HISS predicts that an O vacancy near the interface of HfO2 on Si(001) (0.3 Å into the amorphous HfO2 from interface 1, the upper (001) face of Si against HfO2) (remark: one site in one model; a metastable level in HSE06; a lower structure may be missing; the same calculation in HSE06 missed its lab check) has a transition level above valence band of Si (+2/+1) of 0.26 eV. PBEsol predicts that B_i at the 1/2⟨110⟩ 60° dislocation in cubic Ir (iridium) in Fm-3m (dislocation with b = 1/2⟨110⟩ lying along ⟨110⟩ in the (111) slip plane, defect–image distance 8.1 Å along the line) has a distance from B to its nearest atom (in the bulk) of 2.05 Å and a Löwdin charge of B (in the bulk) of -0.85 e. RPBE on r²SCAN+rVV10 geometries predicts that W/1H-WS2 free-standing monolayer with one S2 double vacancy, both S atoms of a column removed (one W atom) (remark: not checked against measurements) has a barrier to pass through the sheet from where it lands of 3.44 eV. HSE06 on r²SCAN geometries gives Te_As substitutional defect at a 90° Shockley partial with Ga core in cubic GaAs (gallium(III) arsenide) in F-43m (Burgers vector 1/6⟨112⟩, line along ⟨110⟩, glide plane (111), core structure: glide set, with the double-period reconstruction, one defect per 16.0 Å of line) (remark: not checked against measurements) a most stable charge state (at the core, Fermi level at mid-gap) of 1 e and a most stable charge state (in the bulk, Fermi level at mid-gap) of 1 e.